Within PBEsol, Ni_6 cluster on the clean m-HfO₂(1̄11) surface (lowest form found, unreacted with the surface) (remark: the same calculation in r2SCAN+rVV10 missed its lab check) is found to have an E/atom above the bulk metal of 1.53 eV, a per-atom atomisation energy of the adsorbed cluster into gas-phase atoms, leaving the clean slab of 3.93 eV, an energy required to break up into separate 4- and 2-atom clusters on the surface of 2.07 eV and an energy required to break up into separate 3- and 3-atom clusters on the surface of 2.47 eV.